Formula, Space group, System, Method, Remark, Result
gaseous IrF3, -, -, PBE0-D3(BJ), -, energy of the broken-symmetry singlet relative to the triplet 34.4 kJ/mol
Hf-O bond scission in Hf(OH)3-OSi(OH)3 (Hf silicate cluster model) by aqueous HF in the presence of H3O⁺, -, "3 additional explicit water molecules, 1 M preassociated etchant, incoming ligand binds to the metal first", r2SCAN-D4/SMD//B3LYP-D4, "this method missed its lab check; includes the metal's uptake of water; the metal may hold too few waters; forms with a further bridge, which can be much lower, were left out", Gibbs free energy of the product complex relative to the separated reactants at 25 °C -92.1 kJ/mol
reaction Ti(CH3CH(CH3)O)2(NH2)* → Ti(CH3CH(CH3)O)(NH2)* + CH3CH(CH3)O* on N/Ti-terminated TiN(100), -, -, RPBE//rev-vdW-DF2, this method puts whole depositions too far uphill, ΔrE for separately adsorbed species 0.70 eV
"SiOCH, modeled as methylated amorphous SiO2 with 2.8 Si-CH3 and 1.4 OH per nm²", -, "reaction O-H* + Ru(EtCp)(NC4H4) → O-Ru(EtCp)* + pyrrole (Ru(EtCp)(NC4H4) = (ethylcyclopentadienyl)(pyrrolyl)ruthenium) at a full inhibitor layer of bis(dimethylamino)dimethylsilane (bound by SiMe2(NMe2)2 + H* → SiC4H12N* + C2H7N; 0.7 per nm²), supercell area 1.45 nm², p_gas = 10 Pa", transition-state theory on ωB97M-V//r2SCAN+rVV10, not checked against measurements; one patch of a glass that a learned potential made; the slab may have a lower form; with estimated vibrations, Arrhenius-form activation energy for release of the gaseous product from the surface at 250 °C 0.64 eV; log10 of the desorption rate constant of the gaseous product in s⁻¹ at 250 °C 11.3
clean NiAl(110) slab, -, "C atom (bonded to H and 2 C; one of 4 alike) of intact adsorbed benzotriazole, surface coverage 1.08 nm⁻²", PBEsol ΔSCF on r2SCAN+rVV10 geometries, "its lab check passed, but had no case like this", binding energy Eb of the carbon 1s level with respect to the Fermi energy after calibration to one experimental line 284.56 eV
gas-phase reaction BF3 + H2S → BF2(SH) + HF, -, -, ωB97M(2)//PBE0-D3(BJ), not checked against measurements, "heat of reaction at 298 K (ΔH, negative if exothermic) 78.9 kJ/mol"
amorphous form of InGaZnO4, -, "Zn atom (bonded to 5 O; 3.25 Å from the defect) at interstitial H (charge -1; as H on metal; nearest metals Ga at 1.6 Å, In at 2.1 Å, In at 2.7 Å, Zn at 3.3 Å and In at 3.4 Å)", LAK on r2SCAN geometries, such values missed their lab check; a learned potential made the glass; usually not the lowest form at this charge, ⁶⁷Zn quadrupole coupling C_Q (eQV_zz/h) 13.4 MHz
tetragonal pentamolybdenum trisilicide, I4/mcm, "(100) slab, outer planes as cut: Mo2Si2/Mo2/Si2/Mo2 at depths of 0.0/0.7/1.6/2.2 Å, axes: 9.7 × 9.7 × 4.9 Å", rev-vdW-DF2, not checked against measurements, specific surface energy (at mid-range chemical potentials) 3.17 J m⁻²; specific surface energy (Si-poor limit) 3.18 J m⁻²; specific surface energy (Si-rich limit) 3.16 J m⁻²